DFT results

Calculations on Al at the Σ11 (332)[1-10] symmetric tilt grain boundary in fcc Cu (sitting substitutionally on Cu positions, solute excess counted as 0.83 solute atoms per nm²) with PBEsol + Landauer transport (remark: the same calculation in r2SCAN missed its lab check on pure metals' clean boundaries; may not be converged) yield a specific resistance added to the clean boundary's of 0 fΩ m², a specific resistance of 0.181 fΩ m², a mean electron reflection probability of 16.9 % and a Landauer conductance per area of 0.9320 ×10¹⁵ S/m².

With r2SCAN + Landauer transport, we obtain for P substituting for Al at the Σ5 (310)[001] symmetric tilt grain boundary in CsCl-type NiAl (3.86 solute atoms per nm²) (remark: this method missed its lab check on pure metals' clean boundaries; the solute changed the boundary's structure; may not be converged) a specific resistance added to the clean boundary's of 0.411 fΩ m², a specific resistance of 0.986 fΩ m², a mean electron reflection probability of 49.6 % and a Landauer conductance per area of 0.5037 ×10¹⁵ S/m².

Calculations on C at the (10-11)[1-210] symmetric tilt grain boundary in hcp Ru (interstitial, 1.52 solute atoms per nm²) with PBEsol + Landauer transport (remark: the same calculation in r2SCAN missed its lab check on pure metals' clean boundaries; may not be converged) yield a specific resistance added to the clean boundary's of 0.122 fΩ m², a specific resistance of 0.406 fΩ m², a mean electron reflection probability of 39.6 % and a Landauer conductance per area of 0.9761 ×10¹⁵ S/m².

Calculations on P at the Σ9 (221)[1-10] symmetric tilt grain boundary in bcc Mo (substituting for Mo, 3.36 solute atoms per nm²) with PBEsol + Landauer transport (remark: the same calculation in r2SCAN missed its lab check on pure metals' clean boundaries; may not be converged) yield a specific resistance added to the clean boundary's of 0.147 fΩ m², a specific resistance of 0.993 fΩ m², a mean electron reflection probability of 55.1 % and a Landauer conductance per area of 0.5553 ×10¹⁵ S/m².

Calculations on aluminum impurity at the Σ5 (210)[001] symmetric tilt boundary in fcc iridium (sitting substitutionally on Ir positions, solute excess counted as 1.21 solute atoms per nm²) with PBEsol + Landauer transport (remark: the same calculation in r2SCAN missed its lab check on pure metals' clean boundaries; may not be converged) yield a specific resistance added to the clean boundary's of 0.111 fΩ m², a specific resistance of 0.559 fΩ m², a mean electron reflection probability of 53.6 % and a Landauer conductance per area of 0.9584 ×10¹⁵ S/m².

With LAK + Landauer transport, we obtain for Cl at the Σ11 (113)[1-10] symmetric tilt grain boundary in fcc Rh (sitting substitutionally on Rh positions, solute excess counted as 1.19 solute atoms per nm²) (remark: the same calculation in r2SCAN missed its lab check on pure metals' clean boundaries; may not be converged) a specific resistance added to the clean boundary's of 0.052 fΩ m², a specific resistance of 0.238 fΩ m², a mean electron reflection probability of 36.1 % and a Landauer conductance per area of 1.519 ×10¹⁵ S/m².

Calculations on Co substituting for Al at the Σ3 (111)[1-10] symmetric tilt grain boundary in CsCl-type RuAl (3.24 solute atoms per nm²) with PBEsol + Landauer transport (remark: the same calculation in r2SCAN missed its lab check on pure metals' clean boundaries; what a magnetic solute adds depends strongly on the functional; the functionals differ on the solute's moment; may not be converged) yield a specific resistance added to the clean boundary's of 0.45 fΩ m², a specific resistance of 1.95 fΩ m², a mean electron reflection probability of 73.0 % and a Landauer conductance per area of 0.3746 ×10¹⁵ S/m².

With LAK + Landauer transport, we obtain for O at the asymmetric 104° grain boundary (2 -3 5)/(-1 0 -1) in MnP-type NiSi (lowest arrangement found, 3.16 solute atoms per nm²) (remark: the same calculation in r2SCAN missed its lab check on pure metals' clean boundaries; the solute changed the boundary's structure; may depend on the cell's size; may not be converged) a specific resistance added to the clean boundary's of 0.45 fΩ m², a specific resistance of 2.46 fΩ m², a mean electron reflection probability (incident from the (2 -3 5) grain) of 57.9 %, a mean electron reflection probability (incident from the (-1 0 -1) grain) of 60.8 % and a Landauer conductance per area of 0.2417 ×10¹⁵ S/m².